Within r²SCAN, Au4CuInMg2 (#166) (remark: metallic, and in good metals electrons carry most of the heat) is found to have a bulk/shear modulus ratio of 5.76, a speed of longitudinal sound waves of 3.28 km s⁻¹, a transverse wave speed cT of 1.23 km s⁻¹, a mean sound speed of 1.40 km s⁻¹, a Debye temperature θD of 161 K and a glass limit of κ_lat of 0.48 W/(m K).